Crystal & Case & Theory & Remark & Reaction barrier referenced to the separately adsorbed reactants [eV] \\
\hline
the reaction CH2CCH2* + O* → CH2CCH* + OH* on Pt(111) & - & rev-vdW-DF2 & this method missed its lab check & 1.29 \\
reaction Rh(hfac)(CO)2* + O* → Rh(CO)2* + CF3C(O)2CHC(CF3)O* on Rh(100) & hfac: hexafluoroacetylacetonate & RPBE//rev-vdW-DF2 & only an estimate, as no saddle converged & 0.91 \\
H$_{2}$* + Cl* → HCl* + H* step on the Hf/N-terminated (100) facet of HfN & - & rev-vdW-DF2 & this method missed its lab check; freeing the products takes more than this barrier; the path's real top is probably higher; probably too high; only an estimate, as no saddle converged; a reactant or product has no intact minimum & 1.87 \\
the reaction Ni(dmap)2* + H* → Ni(dmap)* + Hdmap* on Ni/Si-terminated NiSi(111) precovered with 2.6 H per nm² & 1.54 nm² cell, Hdmap: 1-dimethylamino-2-propanol, dmap: 1-dimethylamino-2-propoxide & r2SCAN+rVV10//rev-vdW-DF2 & the same calculation in rev-vdW-DF2 missed its lab check on clean surfaces' barriers; the layer rearranges into a higher form than its reference, and a lower one may exist; the barrier may be far too high, as the path may not begin at the reactant's lowest pose; the barrier may be too low, as DFT didn't follow the whole path & 2.61 \\
AlH$_{3}$I* + ZrI$_{3}$* → ZrHI$_{3}$* + AlH$_{2}$I* on the Al-terminated D023 ZrAl$_{3}$(110) surface & - & rev-vdW-DF2 & this method missed its lab check & 0.21 \\
reaction AlH2* + CuI* → AlH2I* + Cu* on Cu(111) & - & rev-vdW-DF2 & this method missed its lab check & 0.09 \\
surface step MoBr$_{4}$* + Si* → MoBr$_{3}$* + SiBr* on hexagonal MoSi$_{2}$(10$\bar{1}$1) (Si termination) & - & r2SCAN+rVV10//rev-vdW-DF2 & the same calculation in rev-vdW-DF2 missed its lab check; the surface itself rearranges; a much lower path may exist; further bonds break past the saddle & 1.80 \\
conversion of surface-bound cyclo[CCHCHCH(O)CHCH] to cyclo[CCCHCH(O)CHCH] by O adatoms, with OH* as co-product, on Ir(100) & - & r2SCAN+rVV10//rev-vdW-DF2 & the same calculation in rev-vdW-DF2 missed its lab check; the barrier may be too low, as DFT didn't follow the whole path & 1.30 \\
reaction Ru(EtCp)2* + H* → Ru(EtCp)* + EtCpH* on Ru(10-15) precovered with 11.8 H per nm² & 1.69 nm² cell, EtCpH: 1-ethylcyclopentadiene & r2SCAN+rVV10//rev-vdW-DF2 & the same calculation in rev-vdW-DF2 missed its lab check on clean surfaces' barriers; an adsorbate's ring lies on the surface, and has nearly left its metal; an adsorbed state may be short-lived; the barrier may be too low, as DFT didn't follow the whole path; DFT didn't follow the whole path & 1.17 \\
H transfer from HCOOH* to Me-amd* to form HMe-amd* and HCOO* on Co(0001) & HMe-amd: N,N'-dimethylacetamidine, Me-amd: N,N'-dimethylacetamidinate & optB88-vdW//rev-vdW-DF2 & the same calculation in rev-vdW-DF2 missed its lab check & 0.21 \\
reaction Ru(Me-amd)2* + H* → Ru(Me-amd)* + HMe-amd* on Al/Ru-terminated RuAl(110) & HMe-amd: N,N'-dimethylacetamidine, Me-amd: N,N'-dimethylacetamidinate & optB88-vdW//rev-vdW-DF2 & the same calculation in rev-vdW-DF2 missed its lab check; the saddle is only one stage's, and another may be higher; the barrier may be far too high, as the path may not begin at the reactant's lowest pose; DFT didn't follow the whole path & 2.37 \\
reaction MoCl$_{5}$* + Al* → MoCl$_{4}$* + AlCl* on Mo(110) precovered with 14.3 Al per nm² & 1.12 nm² surface supercell & RPBE//rev-vdW-DF2 & it may split as it lands; a lower path, on which other bonds change too, may exist & 0.76 \\